Computed values

crystal, space group, case, theory, remark, result
MnFePdNi, No. 25, -, RPBE, -, D(E) averaged from about 0.2 eV below to about 0.2 eV above E_F 0.833 states/eV per atom; ⟨v_F⟩ 3.237 10⁵ m/s; spin polarization near the Fermi level -63.61 %; largest single-site spin moment (m_max) 3.663 μ_B
CuO, P63mc, -, LDA+U, -, D(E) averaged from about 0.2 eV below to about 0.2 eV above E_F 1.022 states/eV per atom; ⟨v_F⟩ 2.536 10⁵ m/s
LaPbAlNbO6, No. 216, -4.5% biaxial strain in the (001) plane, RPBE, -, D(E) averaged from about 0.2 eV below to about 0.2 eV above E_F 0.443 states/eV per atom
Mo, Fm-3m, -, DFT (PBE), -, D(E) averaged from about 0.2 eV below to about 0.2 eV above E_F 1.272 states/eV per atom; ⟨v_F⟩ 5.349 10⁵ m/s
SnCuO2, -, "freestanding sheet, -0.8% uniaxial strain along a shortest lattice vector", DFT (PBEsol), doubtful, D(E) averaged from about 0.2 eV below to about 0.2 eV above E_F 0.246 states/eV per atom
CaZrIn3Sn3, P4mm, -, SCAN, -, D(E) averaged from about 0.2 eV below to about 0.2 eV above E_F 0.405 states/eV per atom
In4N3F3, C2, -, DFT (PBE), doubtful, D(E) averaged from about 0.2 eV below to about 0.2 eV above E_F 0.011 states/eV per atom
TaPF, No. 156, +2% uniaxial strain along [1-100], r2SCAN+rVV10, -, D(E) averaged from about 0.2 eV below to about 0.2 eV above E_F 0.636 states/eV per atom; ⟨v_F⟩ 3.816 10⁵ m/s
PbSi3C, No. 12, at 4 GPa, rev-vdW-DF2, -, D(E) averaged from about 0.2 eV below to about 0.2 eV above E_F 0.214 states/eV per atom
NbP, No. 194, -, DFT (PBEsol), -, D(E) averaged from about 0.2 eV below to about 0.2 eV above E_F 0.674 states/eV per atom
TaWTe4, -, "sheet, +3% biaxial strain in its plane", WC, -, D(E) averaged from about 0.2 eV below to about 0.2 eV above E_F 0.645 states/eV per atom
NbReSe3Te, No. 156, -, r2SCAN+rVV10, -, D(E) averaged from about 0.2 eV below to about 0.2 eV above E_F 0.821 states/eV per atom
W3Re, No. 71, -, DFT (PBEsol), -, D(E) averaged from about 0.2 eV below to about 0.2 eV above E_F 0.637 states/eV per atom; ⟨v_F⟩ 6.250 10⁵ m/s
SiIn, No. 119, at 2 GPa, DFT (PBE), -, D(E) averaged from about 0.2 eV below to about 0.2 eV above E_F 0.457 states/eV per atom; ⟨v_F⟩ 10.50 10⁵ m/s
In2PBi, P3m1, -, SCAN, -, D(E) averaged from about 0.2 eV below to about 0.2 eV above E_F 0.123 states/eV per atom
TiNbGe2, Cmmm, -1.5% biaxial strain in the (001) plane, DFT (PBEsol), -, D(E) averaged from about 0.2 eV below to about 0.2 eV above E_F 0.526 states/eV per atom; ⟨v_F⟩ 4.267 10⁵ m/s; total energy per atom referenced to zero strain 3.959 meV per atom; ⟨σ_∥⟩ (tension positive) -2.777 GPa
LaPt2Si2, No. 139, on the lattice of LuPt2Si2, r2SCAN+D3(BJ)-ATM, -, D(E) averaged from about 0.2 eV below to about 0.2 eV above E_F 0.563 states/eV per atom
WRhCd2, No. 225, -, DFT-LDA, -, D(E) averaged from about 0.2 eV below to about 0.2 eV above E_F 1.986 states/eV per atom; ⟨v_F⟩ 1.536 10⁵ m/s
Au5CuSn2, No. 25, -, r2SCAN meta-GGA, -, D(E) averaged from about 0.2 eV below to about 0.2 eV above E_F 0.280 states/eV per atom
rock-salt VH, -, -, SCAN, -, D(E) averaged from about 0.2 eV below to about 0.2 eV above E_F 0.763 states/eV per atom; ⟨v_F⟩ 2.850 10⁵ m/s
Mo3CrCN3, No. 6, -, SCAN, -, D(E) averaged from about 0.2 eV below to about 0.2 eV above E_F 0.527 states/eV per atom
ordered In0.4Ga0.6Sb, No. 160, -, AM05, -, D(E) averaged from about 0.2 eV below to about 0.2 eV above E_F 0.037 states/eV per atom
SrZnTaO4, No. 107, -, revPBE, -, D(E) averaged from about 0.2 eV below to about 0.2 eV above E_F 0.324 states/eV per atom
TaWCrC, P-3m1, "+2.4% uniaxial strain along [0001], other dimensions held", DFT-LDA, -, "D(E) averaged from about 0.2 eV below to about 0.2 eV above E_F 0.879 states/eV per atom; total energy per atom referenced to zero strain 8.740 meV per atom; uniaxial stress (+ tensile, − compressive) 9.563 GPa"
HfPt3Si4, Pm, +2.4% uniaxial strain along [100], r2SCAN meta-GGA, -, "D(E) averaged from about 0.2 eV below to about 0.2 eV above E_F 0.444 states/eV per atom; total energy per atom referenced to zero strain 3.974 meV per atom; uniaxial stress (+ tensile, − compressive) 3.252 GPa"
Fe2PtNi, P4/mmm, -, DFT (PBE), -, D(E) averaged from about 0.2 eV below to about 0.2 eV above E_F 0.645 states/eV per atom; ⟨v_F⟩ 4.221 10⁵ m/s; spin polarization near the Fermi level -27.41 %; largest single-site spin moment (m_max) 2.760 μ_B
MgGeAs2, P3m1, -, r2SCAN meta-GGA, -, D(E) averaged from about 0.2 eV below to about 0.2 eV above E_F 0.170 states/eV per atom; ⟨v_F⟩ 2.535 10⁵ m/s
HfTiPtSe6, P3m1, "+4.5% biaxial strain in the (0001) plane, other dimensions held", DFT-LDA, doubtful, D(E) averaged from about 0.2 eV below to about 0.2 eV above E_F 0.287 states/eV per atom
Cu2NiPbS4, No. 82, -1.6% uniaxial strain along [001], DFT (PBEsol), -, D(E) averaged from about 0.2 eV below to about 0.2 eV above E_F 0.646 states/eV per atom
La2Co2AlAs, No. 99, +1.5% biaxial strain in the (001) plane, LAK, -, D(E) averaged from about 0.2 eV below to about 0.2 eV above E_F 0.678 states/eV per atom; spin polarization near the Fermi level -36.98 %; largest single-site spin moment (m_max) 1.381 μ_B
NbMoSe2Te2, No. 187, +2% biaxial strain in the (0001) plane, rev-vdW-DF2, -, D(E) averaged from about 0.2 eV below to about 0.2 eV above E_F 0.567 states/eV per atom; ⟨σ_∥⟩ (tension positive) 3.092 GPa
InBAs2, P-4m2, +3% biaxial strain in the (001) plane, DFT (PBE), -, D(E) averaged from about 0.2 eV below to about 0.2 eV above E_F 0.049 states/eV per atom; total energy per atom referenced to zero strain 13.53 meV per atom; ⟨σ_∥⟩ (tension positive) 3.337 GPa